Calculated properties

At the HSE06 on r2SCAN+rVV10 geometries level, 2H-WS2 (P63/mmc) with Ti on 4.17% of the W sites (7.7×10²⁰ cm⁻³) (bulk layered crystal, periodic array of neutral dopants, at the undoped r2SCAN+rVV10 lattice, no spin-orbit coupling) (remark: not checked against measurements) shows an energy of the conduction valley at 0.25 of the way from K to H relative to the band edge (undoped host) of 0.122 eV and a change on doping in the energy of the conduction valley at 0.25 of the way from K to H relative to the band edge of 0.006 eV. At the r2SCAN on r2SCAN+rVV10 geometries level, MoTe2 (2H polytype, P63/mmc) containing 5.4×10²⁰ Br atoms per cm³ on 2.08% of its Te lattice sites (bulk layered crystal, periodic neutral dopants, undoped r2SCAN+rVV10 lattice, site symmetry m, no SOC) (remark: not checked against measurements; another form is close in energy, and other methods may prefer it) shows a share of the conduction band edge on Br of 0.8 % and a spin splitting of the conduction band edge (minority minus majority) of 0.028 eV. At the r2SCAN ΔSCF level, Zr on Al's site next to Zr on Al's site in alpha-Al2O3 in R-3c (charge 0, atom: O with 2 Al at 1.83 Å and 2 Zr at 2.17 Å, 2.2 Å from the defect) (remark: such values missed their lab check; the ground state's spin is unsure) shows a core-level O 1s binding-energy shift (relative to the perfect crystal) of -0.43 eV, an initial-state part of the O 1s shift (relative to the perfect crystal) of -0.05 eV and a final-state (screening) part of the O 1s shift (relative to the perfect crystal) of -0.38 eV. According to r²SCAN, an O atom (bonded to 4 In; 2.81 Å from the defect) at interstitial H (charge -1; as H on metal; nearest metals In at 1.8 Å, In at 2.1 Å, In at 2.8 Å, In at 2.9 Å and In at 3.5 Å) in indium gallium oxide (amorphous, 3 In per 1 Ga) (remark: not checked against measurements; a learned potential made the glass; usually not the lowest form at this charge; without the cell's charged background, about 0.2 eV higher per unit of positive charge; with the core hole its sign may differ) has an initial-state O 1s binding-energy shift (relative to its element's mean in the defect-free film) of 0.03 eV and an initial-state O 1s binding-energy shift (relative to the same atom without the defect) of -0.03 eV. At the ωB97M-V/SMD//B3LYP-D4 level, the aqueous Ge–H oxidation reaction between CH3C(O)OOH and the Ge(GeH3)F2-H cluster model of Ge (stepwise oxidation mechanism, 3 additional explicit waters, etchant concentration 1 mol/L) (remark: this method missed its lab check; in ωB97M-V/SMD it lies below a neighboring minimum, so is no barrier from that side) shows a Gibbs energy of the first transition state relative to the separated reactants (Ge-O forms and H transfer, 25 °C) of 33.7 kJ/mol. According to LDA, wurtzite-type GaN with zinc substituted on 4.17% and tin on 4.17% of the cation sites (0 GPa, one Ga44Zn2Sn2N48 quasirandom supercell, spatially uniform +P to −P switching through P6_3/mmc) (remark: not checked against measurements) has a switching barrier of 459.9 meV per formula unit, an energy of the reversed state relative to the start, with the dopants left in place of 1.3 meV per formula unit and a spontaneous polarization (half the charge switched along c) of 135.1 μC/cm². At the rev-vdW-DF2 + harmonic transition-state theory level, F out-diffusion at Si-terminated PtSi(011) (axes b < a < c, 1.3 F atoms/nm², from its most stable site up to 2.37 Å deep to that on the surface) (remark: not checked against measurements; the saddle leads to a state with a displaced host atom) shows a log10 of the rate constant in s⁻¹ (200 °C) of 0.9, a log10 of the rate constant in s⁻¹ (300 °C) of 2.9 and a log10 of the rate constant in s⁻¹ (400 °C) of 4.4. According to r²SCAN, Os interstitial migration in zirconium disilicide in #63 (unit cell chosen so that c < a < b) has a Bader charge of Os (at the transition state) of -1.81 e, a magnetic moment of Os (at the transition state) of 0 μB, a relaxation volume (at the transition state) of 17.5 Å³, a shortest Os-Si distance (at the transition state) of 2.29 Å and a shortest Os-Zr distance (at the transition state) of 2.79 Å. According to GGA-PBEsol, the band of the wag of NH2 bonded to Hf and Si (mixed with the Si-N stretch of NH2 bonded to Hf and Si; the 2nd highest in wavenumber of 3 such; one mode per cell) at the reacting site after the step N-HfCl3* + N2H4 → N-HfCl2(NHNH2)* + HCl (earlier: HfCl4 binds at N-H and loses Cl as HCl) on β-Si3N4(0001) with 6.0 NH2/nm² and 6.0 NH/nm² (cell covering 1.5 square nanometres) (remark: not checked against measurements; the product may have lower forms) has an infrared intensity (per cell, field normal to the surface) of 18 km/mol. At the LAK on r2SCAN geometries level, a Zn atom (bonded to 4 O at 1.92 to 2.05 Å) (the lower in coupling of 2 such) in amorphous In-Ga-Zn oxide (In:Ga:Zn = 1:1:4) (defect-free, quenched sample 5) (remark: such values missed their lab check; a learned potential made the glass) shows a quadrupole coupling C_Q of ⁶⁷Zn of -16.8 MHz. According to RPBE on rescaled PBEsol geometries, titanium nitride(1 5 3) surface in #225 (unreconstructed vicinal of Ti-terminated (111), edge termination lowest in energy in PBEsol at midpoint chemical potentials, minimum coordination 3 (on Ti), Δn_N = +1 per period relative to crystal and terraces) (remark: not checked against measurements) has a surface energy (chemical potentials midway between the pure elements' limits) of 2.3 J/m². At the RPBE//r2SCAN+rVV10 level, the reaction PbH* + F* → Pb vacancy + PbHF(g) at a top Pb atom (originally bonded to 7 F) on β-PbF2(111) (1.35 nm² cell) (remark: not checked against measurements; may include a rearrangement of the surface; the vacancy's form may be peculiar to r2SCAN+rVV10) shows a desorption energy of the etch product of 1.52 eV. According to rev-vdW-DF2, the SnSe2(1L)/In2Te3(1L) stack (polar In2Te3, α-In2Se3 prototype) (SnSe2 (2×2) rotated 30° on the six-coordinate face of the polar monolayer (√3×√3), the latter strained to match and polarized away from the interface) (remark: not checked against measurements) has an electrostatic potential step (vacuum above minus below) of -0.938 V. At the r²SCAN level, an O atom (bonded to 1 In, 1 Ga and 2 Zn; 2.60 Å from the defect) at an O vacancy holding two H (charge 0; as two H on metals; the missing O was bonded to 2 In and 2 Zn; nearest metals In at 2.1 Å, Zn at 2.3 Å, In at 2.4 Å, Zn at 2.6 Å and Zn at 3.7 Å) in amorphous In-Ga-Zn oxide (In:Ga:Zn = 5:1:3) (remark: not checked against measurements; a learned potential made the glass; with the core hole its sign may differ) shows an initial-state O 1s binding-energy shift (relative to its element's mean in the defect-free film) of 0.43 eV and an initial-state O 1s binding-energy shift (relative to the same atom without the defect) of 0.25 eV. According to r2SCAN+rVV10 on r2SCAN geometries, Co_i in amorphous Na2Si2O5 (energetically preferred site of each cell, arithmetic mean over cells) (remark: not checked against measurements; a learned potential made the glass; inside a band) has a transition level above valence band (+3/+2) of -0.55 eV. At the binary-encounter-Bethe (BEB) theory on G0W0 levels//ωB97X-D3(BJ) level, gaseous AlHI (name: hydridoiodoaluminium) (remark: this method missed its lab check) shows a peak total electron-impact ionization cross section of 9.89 Å². At the TASK on r2SCAN geometries level, BAs (F-43m) with Be replacing 1.56% of the B atoms (5.7×10²⁰ cm⁻³) (periodically repeated neutral dopants, lattice constants fixed at the undoped r2SCAN values, no SOC) (remark: not checked against measurements) shows a number of free holes per dopant of 1. According to r2SCAN ΔSCF on r2SCAN+rVV10 geometries, a C atom (in C8H26HfN4; bonded to 3 H and N; one of 8 alike) of reacted Hf(NMe2)4 (turned into C8H26HfN4 (with H2 from the slab, on O)) on hydroxylated m-ZrO2(001) at a bridging OH coverage of 7.5 nm⁻² (0.93 nm⁻² coverage) (remark: its lab check passed, but had no case like this; other products may be lower) has a core-level C 1s binding energy (from the vacuum level of the adsorbate-free surface, calibrated to one measured line) of 290.84 eV. At the rev-vdW-DF2 on r2SCAN+rVV10 geometries level, one In atom on free-standing single-layer trigonal-prismatic (1H) MoS2 with one top-face S vacancy, at 4% biaxial tensile strain (remark: the same calculation in r2SCAN+rVV10 missed its lab check) shows an energy relative to an adatom on the pristine sheet (at its deepest site) of -0.57 eV and an energy relative to an adatom on the pristine sheet (at the transition state for passing through) of 3.88 eV. According to rev-vdW-DF2, cyclo[CCHCHCHCH] adsorbed on Si-terminated NiSi2(111) precovered with 5.2 CH3 per nm² (1.15 nm² of surface per periodic cell) has a net Bader charge on the adsorbate of -1.48 e, a work function change on adsorption of -0.36 eV and a highest harmonic wavenumber of the adsorbate of 3107 cm-1. At the RPBE-D3//r2SCAN+rVV10 level, HfCp(NMe2)3 adsorbed on bare In0.5Ga0.5As(110) (intact molecule, surface coverage 0.51 nm^-2) (remark: the same calculation in r2SCAN+rVV10 missed its lab check; the alloy is an ordered stand-in) shows an adsorption energy (negative if bound) of -1.08 eV. At the LAK ΔSCF on r2SCAN geometries level, an O atom (neighbours Ga at 1.90 Å (which has 4 O), Zn at 2.01 Å (4 O), Zn at 2.06 Å (4 O), Zn at 2.12 Å (4 O)) in gallium zinc oxide (amorphous, 1 Ga per 1 Zn) (pristine, quenched model 8) (remark: not checked against measurements; a learned potential made the glass) shows a core-level O 1s binding-energy shift (relative to its element's mean in the defect-free film) of 0.30 eV. At the r2SCAN+rVV10 level, a shorted capacitor of wurtzite AlN (0001) between Cr(001) electrodes (8 cation planes thick, bcc Cr strained to fit the film, abrupt single-domain model, planes counted from the interface that the polarization points away from) (remark: not checked against measurements) shows an out-of-plane polar cation-anion offset in cation plane 1 of 0.57 Å, an out-of-plane polar cation-anion offset in cation plane 2 of 0.58 Å, an out-of-plane polar cation-anion offset in cation plane 3 of 0.59 Å, an out-of-plane polar cation-anion offset in cation plane 4 of 0.59 Å, an out-of-plane polar cation-anion offset in cation plane 5 of 0.59 Å and an out-of-plane polar cation-anion offset in cation plane 6 of 0.59 Å. At the r²SCAN level, rocksalt-structured AlN with 4.17% of its cation sites taken by Sr and 4.17% by Si (zero external stress, random alloy modelled by one Al44Sr2Si2N48 SQS) (remark: the same calculation in r2SCAN+rVV10 missed its lab check) shows an energy relative to the wurtzite phase of 463.3 meV per formula unit. At the r²SCAN level, one impact of a neutral 50 eV Ar atom on initially bare Si(100), with buckled dimers (p(2×2)), after adding 10.2 Cl per nm² (incident along the normal, aimed at a point 0.1 Å from the highest atom, which is Cl, on a line that passes 0.10 Å from Cl 1.0 Å above the top and 1.68 Å from Si at the top, slab at 0 K, at the moment of the greatest force on the projectile) (remark: not checked against measurements; one trajectory, not a mean) shows a potential energy (relative to the slab at rest and the projectile far away) of 24.75 eV. At the r2SCAN on r2SCAN+rVV10 geometries level, a Cl atom (bonded to Ti; one of 4 alike) of intact adsorbed TiCl4 on AlN(10-10) slab with each top Al terminated by a single NH2 and each top N by a single H (1.08 nm⁻² coverage) shows a Bader charge of Cl (ground state) of -0.54 e, a Bader charge of Cl (with the core hole, counting its charge) of 0.08 e, an adsorbate's gain of Bader electrons with the core hole (which overstates the charge transfer) of 0.22 and a range of the initial-state Cl 2p3/2 shifts over the like atoms (highest less lowest) of 0.15 eV. According to ωB97M-V/SMD//B3LYP-D4, the second transition state in the aqueous cleavage of the Si-O bond of Si(OSiH3)2(O⁻)-OSiH3 (a cluster model of SiO2 in an alkali) by H3PO4 (3 further explicit waters, etchant at 1 mol/L, associative path; at this point: Si-O breaks and H transfer) has a Si-O Wiberg bond order (bond to the leaving group) of 0.23, an intrinsic atomic orbital charge on the central Si of 1.89 e and an intrinsic atomic orbital charge on the leaving O of -0.86 e. According to r²SCAN, the C(O)-Si(Hf) complex in ferroelectric orthorhombic hafnia (charge +1, at a 4-fold site of O, C1 symmetry, local vibrational mode: the 3rd highest of 4) (remark: its lab check passed, but had no case like this) has a harmonic wavenumber of 843 cm-1, a harmonic wavenumber (¹³C in place of ¹²C at the defect's C) of 841 cm-1, a harmonic wavenumber (³⁰Si in place of ²⁸Si at the defect's Si) of 838 cm-1 and a harmonic wavenumber (¹⁸O in place of ¹⁶O at an O 1.66 Å from the defect's Si) of 835 cm-1. At the GGA-PBEsol level, a single Sn adatom on Rh(111) (remark: the same calculation in r2SCAN+rVV10 missed its lab check on barriers) shows a hopping diffusion barrier in the easiest direction of 0.124 eV. According to TASK, In_Hf defect near the interface between amorphous HfO2 and the amorphous InGaZnO4 beneath it (d = 0.4 Å from interface 1 into a-HfO2, local coordination 6 × O) (remark: one site in one model; a metastable level in HSE06; not converged with the cell's size; the same calculation in HSE06 missed its lab check) has a transition level above valence band of amorphous InGaZnO4 (0/-1) of 0.64 eV. At the r2SCAN on r2SCAN+rVV10 geometries level, Si on the Hf sublattice paired with a missing O atom at the 180° ferroelectric domain wall on (010) in polar orthorhombic (Pca2₁) HfO2 (X2^- mode keeps its sign across the DW, polar layers unshifted, q = 0, pair at (0, 0, 0) and (0.25, -0.25, 0.25) in the nonpolar reference cell, O_3c site, 1 pair/53 Å² of DW) (remark: not checked against measurements; the defect partly reverses its neighbours; the wall slides freely from some places) shows a binding energy to the wall (positive if they attract) of 0.780 eV. At the transition-state theory with Eckart tunneling on ωB97M-V//ωB97X-D3(BJ) level, the reaction of W(OH)Br4 with H2O to form W(OH)2Br3 and HBr in the gas phase (remark: this method missed its lab check on rates; strong spin-orbit coupling is left out) shows a log10 of the reaction probability per collision (100 °C, high-pressure limit) of -5.2, a log10 of the reaction probability per collision (200 °C, high-pressure limit) of -5.1, a log10 of the reaction probability per collision (300 °C, high-pressure limit) of -5.0 and a log10 of the reaction probability per collision (400 °C, high-pressure limit) of -4.9.